Calculated properties

formula; symmetry; theory; E_mix (ref. NaTl3Br4 and NaK3Br4, both Cmmm) [meV atom⁻¹]
NaKTl2Br4; Cmmm; LAK; 12.77